According to DFT-r2SCAN, Cl on O's site in amorphous In-Ga-Zn oxide (In:Ga:Zn = 5:1:6) (remark: a learned potential made the glass; not checked against measurements) has an O vacancy filling energy standard deviation across sites (½Cl2 as the source, initial charge 0, final charge +1, Fermi energy at the CBM) of 0.49 eV and an O vacancy filling energy standard deviation across sites (½Cl2 as the source, initial charge +2, final charge +1, Fermi energy at the CBM) of 0.25 eV.
At the ωB97M-V//r2SCAN+rVV10 level, HfCp2Cl2 adsorbed on amorphous SiO2 with 2.1 OSiMe3 and 2.1 OH per nm² (molecularly adsorbed at 0.69 per nm²) (remark: not checked against measurements; one small patch, and a learned potential made the glass; the surface is metastable, as it has a lower form) shows a binding energy to the surface (negative if bound) of -1.10 eV.